Calculated properties

wurtzite ZnO [P63mc], Cu on Zn's site next to a vacancy of Zn, charge -1, spin 1, about Cs symmetry, nucleus: Zn with 4 O at 1.95 to 2.03 Å, 3.22 Å from the atom with the most spin, mean of 2 alike by DD-PBE0 on HSE06 geometries => quadrupole coupling constant of ⁶⁷Zn 10.4 MHz, spin density integrated over the atom's Voronoi cell 0.004 electrons